Formula	Space group	Method	Result
HgO3Pb	R3c, #161	r2SCAN	theoretical density 10.75 g/cc; decomposition energy (negative if stable) 33 meV per atom; cohesive energy per atom 3.07 eV/atom; Fermi-level density of states 0.05 per eV per atom
Ta4CN3	P-6m2	r2SCAN	theoretical density 14.87 g/cc; decomposition energy (negative if stable) 58 meV per atom; cohesive energy per atom 7.86 eV/atom; Fermi-level density of states 0.18 per eV per atom
CoFe2O6Tc	R3, #146	r2SCAN+U	theoretical density 5.79 g/cc
Co3Ir2Mn3Zr2	R-3m, #166	r2SCAN	theoretical density 10.35 g/cc; cohesive energy per atom 5.39 eV/atom; Fermi-level density of states 0.44 per eV per atom
FeLa2Sb4	P-4m2, #115	r2SCAN	theoretical density 6.81 g/cc; decomposition energy (negative if stable) 61 meV per atom; cohesive energy per atom 4.07 eV/atom; Fermi-level density of states 0.63 per eV per atom
AuKTe	Pmma, #51	r2SCAN	theoretical density 5.52 g/cc; decomposition energy (negative if stable) 11 meV per atom; cohesive energy per atom 2.94 eV/atom
H5LiO6Te	P1, #1	r2SCAN+rVV10	theoretical density 3.77 g/cc; decomposition energy (negative if stable) 13 meV per atom; cohesive energy per atom 3.77 eV/atom
Bi2GeO5	Cmc21, #36	r2SCAN	theoretical density 8.09 g/cc; decomposition energy (negative if stable) 8 meV per atom; cohesive energy per atom 4.36 eV/atom
EuGa2	Fd-3m	PBE	theoretical density 7.51 g/cc; decomposition energy (negative if stable) 57 meV per atom; cohesive energy per atom 2.91 eV/atom; Fermi-level density of states 0.84 per eV per atom
In2Ti	Pbam, #55	r2SCAN	theoretical density 7.40 g/cc; decomposition energy (negative if stable) 100 meV per atom; cohesive energy per atom 3.31 eV/atom; Fermi-level density of states 0.51 per eV per atom
AgCl7Ta	P21/m, #11	r2SCAN+rVV10	theoretical density 3.77 g/cc; decomposition energy (negative if stable) 30 meV per atom; cohesive energy per atom 3.56 eV/atom
Br3KV	P63/mmc, #194	r2SCAN+U	theoretical density 3.65 g/cc; decomposition energy (negative if stable) 10 meV per atom